DFT results

| compound | symmetry | case | theory | remark | result |
|---|---|---|---|---|---|
| amorphous InGaZnO4 surface with 6.9 OH groups per square nanometer | - | reaction O-H* + AlMe2(OiPr) → O-AlMe(OiPr)* + CH4 (first ligand exchange), simulation cell of area 1.16 nm² | r²SCAN+rVV10 | this method missed its lab check on barriers; one patch of a glass that a learned potential made; the saddle covers only part of the step | activation barrier (from the adsorbed state) 0.83 eV; transition-state energy (relative to the separated reactants) -2.20 eV; reverse barrier (from the adsorbed products) 1.78 eV |
| zinc blende GeSi | F-43m | Co_Si center, under the most favourable growth conditions for the dopant, Δμ_Co = -1.23 eV and Δμ_Si = 0 eV relative to the elemental phases | r²SCAN with HSE06 band edges | not checked against measurements | formation energy with Fermi level at valence band top (charge +1) 3.01 eV; formation energy with Fermi level at valence band top (charge 0) 3.03 eV; formation energy with Fermi level at valence band top (charge -1) 3.54 eV; formation energy with Fermi level at valence band top (charge -3) 6.29 eV; formation energy with Fermi level in mid gap 3.00 eV |